Computed values

* orthorhombic NiSiSe (#29): r²SCAN mean Bader charge (Ni) -0.21 e, mean Bader charge (Si) 0.88 e, mean Bader charge (Se) -0.67 e
* monoclinic RaSrN4 (#5): r²SCAN mean Bader charge (Ra) 1.44 e, mean Bader charge (Sr) 1.54 e, mean Bader charge (N) -0.75 e
* orthorhombic BiFe(SeO3)3 (#19): r²SCAN+U mean Bader charge (Bi) 2.09 e, mean Bader charge (Fe) 2.00 e, mean Bader charge (Se) 2.10 e, mean Bader charge (O) -1.16 e
* hexagonal Pr5NiPb3 (#193): r²SCAN mean Bader charge (Pr) 1.32 e, mean Bader charge (Ni) -1.35 e, mean Bader charge (Pb) -1.75 e
* orthorhombic CaLu2O4 (#63): r²SCAN mean Bader charge (Ca) 1.58 e, mean Bader charge (Lu) 2.14 e, mean Bader charge (O) -1.46 e
* Fe3Ir2Pd (P4/mmm): r²SCAN mean Bader charge (Fe) 0.74 e, mean Bader charge (Ir) -0.82 e, mean Bader charge (Pd) -0.59 e
* FrGdZnPo3 (Cmcm): r²SCAN+rVV10 mean Bader charge (Fr) 0.76 e, mean Bader charge (Gd) 1.69 e, mean Bader charge (Zn) 0.41 e, mean Bader charge (Po) -0.96 e
* tetragonal LaPtAl6 (#123): r²SCAN mean Bader charge (La) 1.35 e, mean Bader charge (Pt) -4.29 e
* hexagonal MgRh6Sb4 (#187): r²SCAN mean Bader charge (Mg) 1.62 e, mean Bader charge (Rh) -0.49 e, mean Bader charge (Sb) 0.34 e
* triclinic LiBi2Cl7 (#2): r²SCAN+rVV10 mean Bader charge (Li) 0.92 e, mean Bader charge (Bi) 1.77 e, mean Bader charge (Cl) -0.64 e
* monoclinic Rb3La2PuSe6 (#12): r²SCAN+rVV10 mean Bader charge (Rb) 0.79 e, mean Bader charge (La) 1.86 e, mean Bader charge (Pu) 1.76 e, mean Bader charge (Se) -1.31 e
* rhombohedral Ta2GeC (#160): r²SCAN mean Bader charge (Ta) 1.46 e, mean Bader charge (Ge) -0.94 e, mean Bader charge (C) -1.98 e